DFT results

Within MACE-MPA-0 (machine-learned potential), SrRh₂O₆ (space group #162) is found to have a formation energy of -1.3 eV per atom.

FeNi₂Al₃ (space group #123) was studied in WC (remark: doubtful: it includes the strain energy of another functional's geometry), where its formation energy equals -0.6 eV per atom.

RhCoAl₂ (space group #221) was studied in PBEsol, where its formation energy equals -0.8 eV per atom.

AgSbF₄ (space group #31) was studied in PBEsol, where its formation energy equals -1.8 eV per atom.

Within PET-MAD-S 1.6+D3(BJ) (machine-learned potential), Al₄SeS₃ (space group #8) is found to have a formation energy of -1.0 eV per atom.

Within PBEsol, Cr3GeP (space group Cmcm) is found to have a formation energy of -0.1 eV per atom.

Within PET-OMat-S (machine-learned potential), HgPbSe (space group #129) is found to have a formation energy of -0.3 eV per atom.

Within RPA@PBEsol, AgMnSe2 (space group R3m) (remark: doubtful: it includes the strain energy of another functional's geometry) is found to have a formation energy of -0.4 eV per atom.

Within SCAN+rVV10, ZnCdS₄ (space group #14) is found to have a formation energy of -0.5 eV per atom.

Within HSE06, TiWRu₃Al₃ (space group #25) (remark: doubtful: it includes the strain energy of another functional's geometry) is found to have a formation energy of -0.4 eV per atom.

Sr₂Pd₂TeSeO₁₂ (space group #5) was studied in r2SCAN, where its formation energy equals -1.4 eV per atom.

LaMgGa (space group #194) was studied in PBEsol, where its formation energy equals -0.4 eV per atom.

Within PBEsol, LiBi₄Nb₃O₁₄ (space group #15) is found to have a formation energy of -2.1 eV per atom.

NiRu₄ (space group #139) was studied in r2SCAN, where its formation energy equals 0.1 eV per atom.

ZrAgSb (space group #62) was studied in PBEsol, where its formation energy equals -0.4 eV per atom.

Within r2SCAN, Rb₃KNa₂Li₂Te₄ (space group #42) is found to have a formation energy of -1.2 eV per atom.

Within PBEsol, HfZr₂N₃ (space group #11) is found to have a formation energy of -1.9 eV per atom.

Within PBEsol, LiVRhTl (space group #216) is found to have a formation energy of -0.1 eV per atom.

Within r2SCAN, PdRuSi₂ (space group #99) is found to have a formation energy of -0.4 eV per atom.

Zr2Rh (space group I4/mmm) was studied in optB86b-vdW (remark: doubtful: it includes the strain energy of another functional's geometry), where its formation energy equals -0.6 eV per atom.

Within PET-OMAD-S (machine-learned potential), Pb3Ge6C (space group R3m) is found to have a formation energy of 0.4 eV per atom.

Co₂In₂Cu (space group #160) was studied in MACE-MPA-0 (machine-learned potential), where its formation energy equals 0.4 eV per atom.

USb2 (space group P4/nmm) was studied in PET-OMat-S (machine-learned potential) (remark: not the ground state), where its formation energy equals -0.3 eV per atom. Experiment gives USb2 (P4/nmm) a formation enthalpy of -176 kJ/mol (298 K).

Within PET-OMat-S (machine-learned potential), Co₂Ni₃Al₄ (space group #47) is found to have a formation energy of -0.1 eV per atom.